Q: What does r2SCAN+rVV10 give for the etch step (*O)3Si(CH3) + HF(g) + NH3(g) → (*O)3SiF + CH4(g) + NH3(g) (HF replacing CH3, with NH3 as the proton's relay) on amorphous SiO2 slab with 4.1 Si-bound CH3 groups per nm² of surface (Si center with bond distances of 1.61, 1.64 and 1.66 Å to O and 1.84 Å to C before reaction, 1.84 Å bond cleaved, 1.45 nm² simulation cell) (remark: one patch of a glass that a learned potential made; one site of one small amorphous model; the saddle covers only a later part of the step)?
A: The lower-bound value of the transition structure's imaginary frequency is 721 cm^-1.

Q: What does r2SCAN+rVV10 give for the etch step (*Si)SiH3 → *SiH + SiH2(g) (SiH2 leaving; once the site has reacted with 2 H2) on silicon (100) surface in the 2×1 reconstruction with one hydrogen atom at each end of every dimer (1.18 nm² surface cell) (remark: the saddle covers only part of the step; so low a frequency is only rough)?
A: The lower-bound value of the transition structure's imaginary frequency is 149 cm^-1.